First-principles data

compound, system, theory, remark, adsorption energy (negative if bound) [eV]
"RuCpEt(CO)2 adsorbed on dried amorphous SiO2, with strained, exposed Si and 1.4 free OH per nm²", "not dissociated, surface concentration 0.69E14 cm-2", rev-vdW-DF2//r2SCAN+rVV10, "the same calculation in r2SCAN+rVV10 missed its lab check; one small patch, and a learned potential made the glass; the surface is metastable, as it has a lower form", -0.78
"SbH3-adsorbed hydroxylated α-Al2O3 (0001) surface, 15.3 bridging OH groups/nm²", "not dissociated, surface concentration 0.73E14 cm-2", HSE06-D3//r2SCAN+rVV10, not checked against measurements, -0.54
"RuO4 adsorbed on Si(100)-(2×1), with one Cl on each dimer atom", "coverage 0.85 per nm², intact", RPA+rSE@PBEsol//r2SCAN+rVV10, "not checked against measurements; at best metastable, as a reacted form is lower in r2SCAN+rVV10; a bond of the surface opens", -2.36
HNMe2 adsorbed on amorphous HfO2 with 6.7 OH per nm², "not dissociated, surface concentration 0.84E14 cm-2", RPBE-D3//r2SCAN+rVV10, "not checked against measurements; one small patch, and a learned potential made the glass", -1.20